{"compound": "amorphous InGaZnO4 of low density (5.24 g/cm³)", "system": "H atom (of a hydroxyl; nearest O at 0.970 and 2.13 Å; its O has Zn at 2.12 Å (which has 4 O), In at 2.25 Å (5 O), In at 2.40 Å (6 O)) at interstitial H (charge +1; as a hydroxyl; nearest metals In at 2.8 Å, Zn at 2.9 Å, In at 3.0 Å, Zn at 3.0 Å and In at 3.1 Å)", "method": "DFT-r2SCAN", "remark": "such values missed their lab check, which had only other elements; a learned potential made the glass; includes a lasting rearrangement of the glass", "quadrupole coupling C_Q of ²H [MHz]": 0.284, "field-gradient asymmetry η": 0.01}